Calculated properties

We ran r²SCAN on Mo5Si3 (space group P63/mcm) and found that its absorption of a small sphere in water (400 to 700 nm) is 11 μm²/μm³ and its absorption of a small sphere in water (700 to 1350 nm) is 5.1 μm²/μm³. We ran r²SCAN on BaZn2Se2O6Cl2 (space group R-3m, rhombohedral) and found that its nearest neighbours (Se–O) is 1.71 Å, its nearest neighbours (Zn–O) is 1.97 Å, its nearest neighbours (Zn–Cl) is 2.25 Å and its nearest neighbours (Ba–O) is 3.12 Å. We ran r²SCAN on InAu4Ba5 (space group P4/mmm, tetragonal) and found that its electrons per atom (filled shells, Ba 5p) is 6.0, its band centre from the Fermi level (filled shells, Ba 5p) is -14.27 eV, its electrons per atom (filled shells, Au 5d) is 9.9, its band centre from the Fermi level (filled shells, Au 5d) is -4.53 eV, its electrons per atom (filled shells, In 5s) is 1.7 and its band centre from the Fermi level (filled shells, In 5s) is -4.94 eV. When IrNa5O6 (space group C2/m, monoclinic) is calculated with r²SCAN, the states at the Fermi level is 0.41 per eV per atom. We ran r²SCAN+U on Ni3Ag4Sb2O10 (space group C2/m, monoclinic) and found that its volume is 13 Å³/atom. When Na3CuCO7P (space group P21/m, monoclinic) is calculated with r²SCAN, the energy above hull is 0.0 meV/atom, the cohesive energy is 4.87 eV/atom and the density is 3.21 g/cm³. We ran r²SCAN on Mg2ZnIrO6 (space group R3) and found that its electron density of states mass is 2.0 m_e, its effective density of conduction states at 300 K is 6.9e+19 per cm³, its distance to the next conduction band of its spin is 0.25 eV, its hole mass is 4.1 m_e, its hole density of states mass is 7.3 m_e and its effective density of valence states at 300 K is 5e+20 per cm³. We ran r²SCAN+rVV10 on In2AgLiI4 (space group P2/m, monoclinic) and found that its nearest neighbours (Li–I) is 3.03 Å, its nearest neighbours (Ag–I) is 3.05 Å and its nearest neighbours (In–I) is 3.42 Å.